{"formula": "C12H12F4O8Zn", "sg": "P-1", "xc": "r²SCAN+rVV10", "linear pressure coefficient of E_g [meV/GPa]": -101, "computed dE_g/d ln V [eV]": 1.52, "computed direct-gap volume deformation potential a_V [eV]": 1.46, "bulk modulus of elasticity [GPa]": 15.0}